First-principles data

compound, system, theory, remark, result
"TiN(111), with a full layer of NH in the places of the next N", "etch step *NH + HF(g) → F (on 1 Ti) + *NH-H (HF splitting its H-F bond), in-plane supercell area: 0.93 nm2", transition-state theory on RPBE//r2SCAN+rVV10, not checked against measurements; a lower path may exist; a surface atom is also pulled from its site, "log10 of the pseudo-first-order rate constant in s⁻¹ per free site, from the gas at 1 Torr and 25 °C -11.2; log10 of the pseudo-first-order rate constant in s⁻¹ per free site, from the gas at 1 Torr and 250 °C -5.3; log10 of the pseudo-first-order rate constant in s⁻¹ per free site, from the gas at 1 Torr and 600 °C -2.2"
α-SiO2(0001) (quartz) bearing 9.7 geminal Si-OH groups per nm², "ordered monolayer of the silanetriol C11H27NO3Si (O-H* + R-Si(OH)3 → O-Si(OH)2R* + H2O, R = 11-aminoundecyl), 3.25 molecules/nm², 2 per cell", r2SCAN+rVV10 on rev-vdW-DF2 geometries, not checked against measurements; the silanes aren't cross-linked, "ΔE_rxn per molecule (vs uncoated surface + gas, negative if favourable) -1.42 eV"
O vacancy holding one H in amorphous In-Ti oxide (In:Ti = 5:1), "mean over sites, Fermi level at the conduction band minimum, against ½O2 and ½H2", DFT-r2SCAN, "a learned potential made the glass; not checked against measurements; single trapped electrons weren't searched, and may be lower in hybrids", "E_form, charge state +1 3.11 eV"
interstitial H in a non-crystalline In-Ga-Zn mixed oxide (In:Ga:Zn = 10:1:1 by moles of metal), "structure 2, 177 atoms per cell", HSE06 (relaxed in HSE06) + transition-state theory with r2SCAN prefactors, "a learned potential made the glass; the activation energy is too high, to judge by measurements", "activation energy of diffusion for the defect in the +1 charge state, 100–400 °C 1.35 eV; log10 of the diffusion pre-exponential factor D0 in cm²/s, charge state +1, 100 to 400 °C -1.2"
clean (110) surface of InP, "reaction MeOH → OMe* + H* (dissociative adsorption), 1.47 nm² simulation cell", transition-state theory on ωB97M-V//r2SCAN+rVV10, r2SCAN+rVV10 missed its lab check on barriers, "lg(r/s⁻¹) per free surface site, gas → TS, 1 Torr, 200 °C -4.2; lg(r/s⁻¹) per free surface site, gas → TS, 1 Torr, 300 °C -3.1; lg(r/s⁻¹) per free surface site, gas → TS, 1 Torr, 400 °C -2.3; log10 of the rate constant in s⁻¹ from the adsorbed state at 100 °C -7.7; log10 of the rate constant in s⁻¹ from the adsorbed state at 200 °C -3.4; log10 of the rate constant in s⁻¹ from the adsorbed state at 300 °C -0.6"
a 5-atom Rh cluster on bare IrO2(110), "lowest form found, unreacted with the surface", DFT-PBEsol, the same calculation in r2SCAN+rVV10 missed its lab check; the thin slab distorts, Eb = [n E_adatom/slab − E_cluster/slab − (n − 1) E_slab]/n 1.19 eV; formation energy per atom with respect to bulk metal 1.20 eV; binding energy per atom relative to free atoms (positive = bound) 5.47 eV; ΔE of fission into supported clusters of size 3 and 2 2.27 eV
wurtzite gallium(III) nitride, "(V(N)–In(Ga)) defect complex, ground-state configuration in each charge state", DD-r2SCAN, not checked against measurements, "relaxation volume (charge state +2, electron reservoir at the VBM) 10.3 Å³; relaxation volume for q = +2, EF at the CBM 22.4 Å³; strain derivative of the defect formation energy, dE_f/dε, for biaxial tension in the (001) plane, q = +2, EF at the VBM -251 meV/%; strain sensitivity of the defect formation energy under [100] uniaxial tensile stress, signed minimum over orientations (q = +2, Fermi level at VBM) -110 meV/%; strain coefficient of the formation energy (tension positive) for uniaxial loading along [100] with free lateral relaxation, most positive over orientations, charge +2, Fermi level at EV -71 meV/%"
nitrogen substituting for oxygen in amorphous indium zinc oxide with In:Zn = 5:1, "at an O site with original In–O bond lengths of 2.05, 2.09 and 2.09 Å, EF at the CBM, referenced to ½N2 and ½O2", DFT-r2SCAN, "a learned potential made the glass; not checked against measurements, and a related check on crystals missed; a single hole may be bound too weakly; one site in one model; may include the glass's own relaxation", "E_form, charge state 0 4.56 eV"